Calculated properties

GaAlNAs (space group P3m1), neutral Ga-on-Al antisite, 36-atom cell by r2SCAN -> mean outward shift of the defect site's first shell of neighbours 0.014 Å, largest shift of a host atom 0.028 Å
Al2Cu (space group P-3m1), neutral Al vacancy, under +2% of biaxial strain in the (0001) plane ({111} on the underlying cubic axes), 27-atom cell by PBEsol -> mean outward shift of the defect site's first shell of neighbours -0.022 Å, largest shift of a host atom 0.157 Å
Zn4TeSe2S (space group P-42m, no. 111), point defect Se_S^{×}, simulation box of 32 atoms by PBEsol -> mean outward shift of the defect site's first shell of neighbours 0.096 Å, largest shift of a host atom 0.096 Å
ZrTiGe2Si2 (space group F222, no. 22), point defect Ge_Ti^{×}, simulation box of 36 atoms by PBE -> mean outward shift of the defect site's first shell of neighbours 0.134 Å, largest shift of a host atom 0.176 Å
cubic In2Ge2O7, point defect Va_O^{×} (4-fold site), simulation box of 44 atoms by LDA -> mean outward shift of the defect site's first shell of neighbours -0.078 Å, largest shift of a host atom 0.079 Å
ScInSiGeO7 (space group P1, no. 1), point defect Va_O^{×} (site 6 of 7), simulation box of 33 atoms by PBE -> mean outward shift of the defect site's first shell of neighbours -0.081 Å, largest shift of a host atom 0.576 Å
Na3Cl2Br (space group I4/mmm, no. 139), point defect Va_Cl^{×}, simulation box of 30 atoms by r2SCAN -> mean outward shift of the defect site's first shell of neighbours 0.007 Å, largest shift of a host atom 0.026 Å
CsKMnH6 (cesium potassium manganese hydride) (space group F-43m, no. 216), point defect Va_K^{×}, simulation box of 36 atoms by PBEsol -> mean outward shift of the defect site's first shell of neighbours 0.418 Å, largest shift of a host atom 0.420 Å
InAlAsSb (space group Pmm2), neutral Al vacancy, 32-atom cell by PBE -> mean outward shift of the defect site's first shell of neighbours -0.289 Å, largest shift of a host atom 0.461 Å
ScGe2SbTe5 (space group P3m1), neutral Te vacancy (next to 3 Sb), 36-atom cell by rVV10 -> mean outward shift of the defect site's first shell of neighbours -0.165 Å, largest shift of a host atom 0.169 Å
intermetallic Mo3IrCuAl3 (space group P3m1, no. 156), point defect Ir_Cu^{×}, simulation box of 32 atoms by PBEsol -> mean outward shift of the defect site's first shell of neighbours -0.004 Å, largest shift of a host atom 0.112 Å
SnPtS2Te2 (space group Cm, no. 8), point defect Sn_Te^{×} (site 1 of 3), simulation box of 24 atoms by PBEsol -> mean outward shift of the defect site's first shell of neighbours -0.015 Å, largest shift of a host atom 0.337 Å
In4PAs2Sb (space group Amm2, no. 38), point defect Sb_P^{×}, simulation box of 32 atoms by PBE -> mean outward shift of the defect site's first shell of neighbours 0.193 Å, largest shift of a host atom 0.202 Å
corundum-type In2O3 (space group R-3c, no. 167), point defect Va_In^{×}, simulation box of 30 atoms by PBE -> mean outward shift of the defect site's first shell of neighbours 0.218 Å, largest shift of a host atom 0.253 Å
ZrHfO4 (zirconium hafnium oxide) (space group P-4m2, no. 115), point defect Va_Hf^{×}, simulation box of 24 atoms by PBEsol -> mean outward shift of the defect site's first shell of neighbours 0.065 Å, largest shift of a host atom 0.276 Å
GeSe (space group Pnma), neutral Se vacancy, under +2% of biaxial strain in the (100) plane, 32-atom cell by rVV10 -> mean outward shift of the defect site's first shell of neighbours -0.444 Å, largest shift of a host atom 0.469 Å
WO2 (space group Cmcm), neutral W vacancy, 24-atom cell by PBEsol -> mean outward shift of the defect site's first shell of neighbours 0.250 Å, largest shift of a host atom 0.325 Å
PdSe (space group P-3m1), neutral Pd vacancy, 36-atom cell by r2SCAN -> mean outward shift of the defect site's first shell of neighbours -0.032 Å, largest shift of a host atom 0.096 Å
KLi2PS4 (space group I-42m, no. 121), point defect Li_P^{×}, simulation box of 32 atoms by r2SCAN -> mean outward shift of the defect site's first shell of neighbours -0.084 Å, largest shift of a host atom 0.917 Å
RuPdSi4 (ruthenium palladium silicide) (space group R-3m, no. 166), point defect Va_Si^{×} (4-fold site), simulation box of 24 atoms by r2SCAN -> mean outward shift of the defect site's first shell of neighbours 0.013 Å, largest shift of a host atom 0.515 Å
Zr2GaBiTe2 (zirconium gallium bismuth telluride) (space group P-4m2, no. 115), point defect Ga_Te^{×}, simulation box of 24 atoms by PBEsol -> mean outward shift of the defect site's first shell of neighbours -0.023 Å, largest shift of a host atom 0.078 Å
HfSiC2 (space group P3m1), neutral Hf vacancy (site 1 of 3), 36-atom cell by PBEsol -> mean outward shift of the defect site's first shell of neighbours -0.017 Å, largest shift of a host atom 0.199 Å
TaNbP2 (tantalum niobium phosphide) (space group Imm2, no. 44), point defect Va_Nb^{×}, simulation box of 32 atoms by r2SCAN -> mean outward shift of the defect site's first shell of neighbours 0.027 Å, largest shift of a host atom 0.042 Å
Zr2GeSiO8 (space group Cmm2, no. 35), point defect Va_Zr^{×} (site 2 of 2), simulation box of 24 atoms by PBE -> mean outward shift of the defect site's first shell of neighbours 0.118 Å, largest shift of a host atom 0.164 Å